| compound | space group | system | theory | result |
|---|---|---|---|---|
| Ta2CrB2 (tantalum chromium boride) | P4/mbm | - | DFT (r2SCAN) | resistivity temperature coefficient α at room temperature 0.43 % per K; 77 K resistivity 3.2 uOhm cm; resistivity of a 8 nm nanowire along the most favorable of the three axes at room temperature 45 uOhm cm; current-weighted MFP at room temperature 10 nm; Drude relaxation time at room temperature 24 fs; electronic part of the thermal conductivity at room temperature derived from the electrical resistivity via the W–F law 21 W/mK |
| MgRhF6 (magnesium rhodium fluoride) | R-3 | - | DFT (r2SCAN) | rms vibrational amplitude of magnesium along a single axis at T = 0 K 0.053 angstrom; rms vibrational amplitude of rhodium along a single axis at T = 0 K 0.034 angstrom; rms vibrational amplitude of fluorine along a single axis at T = 0 K 0.063 angstrom |
| sulvanite-type Cu3TaSe4 | P-43m | - | DFT (r2SCAN) | conduction-band Fröhlich electron–phonon coupling constant 0.129; electron polaron binding energy 4.1 meV; electron polaron mass 1.1 mₑ; hole Fröhlich parameter αh 0.104; E_bind of the hole polaron 3.3 meV; hole-polaron mass m_pol 0.79 mₑ |
| CuF3 (copper(III) fluoride) | R-3c | at 600 kelvin | DFT (r2SCAN) | κL along a in a single 100 nm grain 5.0 W/mK; lattice thermal conductivity along the b axis within a single 100 nm grain 5.0 W/mK; grain-interior phonon thermal conductivity parallel to c at 100 nm grain size 7.6 W/mK |
| GaAs (gallium arsenide) | P4_2/mnm | at 600 kelvin | r2SCAN+rVV10 | κL along a in a single 100 nm grain 5.0 W/mK; lattice thermal conductivity along the b axis within a single 100 nm grain 5.0 W/mK; grain-interior phonon thermal conductivity parallel to c at 100 nm grain size 7.6 W/mK |
| Lu2MoO6 | C2/c | holes | r2SCAN with spin–orbit coupling | S (600 K, doping 1e+18 cm⁻³) 701 uV/K; S (600 K, doping 1e+19 cm⁻³) 502 uV/K; S (600 K, doping 1e+20 cm⁻³) 303 uV/K; S (600 K, doping 1e+21 cm⁻³) 101 uV/K |
| intermetallic TaGa2Al | I-4m2 | - | PBEsol with spin–orbit coupling | phonon energy at which the cumulative resistivity at 77 K reaches 50% of its total 16 meV |
| Sr3VN3 (strontium vanadium nitride) | Cmcm | at 300 kelvin | DFT (r2SCAN) | κL along a in a single 100 nm grain 2.1 W/mK; lattice thermal conductivity along the b axis within a single 100 nm grain 2.3 W/mK; grain-interior phonon thermal conductivity parallel to c at 100 nm grain size 2.8 W/mK |
| Sr3DyRhO6 (strontium dysprosium rhodium oxide) | R-3c | - | DFT (r2SCAN) | wavenumber of the highest-lying longitudinal polar phonon 598 cm^-1 |
| LaTiTaO6 (lanthanum titanium tantalum oxide) | C2 | p-type carriers | HSE06 with spin–orbit coupling | S (600 K, doping 1e+18 cm⁻³) 789 uV/K; S (600 K, doping 1e+19 cm⁻³) 591 uV/K; S (600 K, doping 1e+20 cm⁻³) 394 uV/K; S (600 K, doping 1e+21 cm⁻³) 208 uV/K |
| rock-salt PbTe | Fm-3m | - | r2SCAN+rVV10 | average frequency weighted by the Pb partial VDOS 54 cm^-1; average frequency weighted by the Te partial VDOS 84 cm^-1 |
| cubic magnesium peroxide | - | - | DFT (r2SCAN) | clamped-ion dielectric permittivity ε(∞) 2.85; ε0 − ε∞ 3.43; refractive index n 1.69; refractive index anisotropy (Δn) 0.000; normal-incidence reflectivity from ε∞ 0.065; electronic polarisability 2.57 Å³ per formula unit |
| VS3 (vanadium sulfide) | P2_1/m | - | r2SCAN+rVV10 | rms vibrational amplitude of vanadium along a single axis at T = 0 K 0.041 angstrom; rms vibrational amplitude of sulfur along a single axis at T = 0 K 0.052 angstrom |
| Ti2VC2 (titanium vanadium carbide) | C2/m | - | DFT (r2SCAN) | Δa/a (%) per 1% ΔV/V 0.34; percent change in lattice parameter b per 1% change in volume 0.31; relative change in cell parameter c (%) for a relative volume change of 1% 0.37 |
| intermetallic Ca3Pd2 | R-3 | - | DFT (r2SCAN) | SC transition temperature (mu star = 0.10) 0.00 K; SC transition temperature (mu star = 0.16) 0.00 K |
| In2SnTe | I-42d | at 600 K | r2SCAN+rVV10 | upper cut-off frequency enclosing 50% of the integrated spectral thermal conductivity κ(ω) 23 cm^-1; upper cut-off frequency enclosing 90% of the integrated spectral thermal conductivity κ(ω) 66 cm^-1 |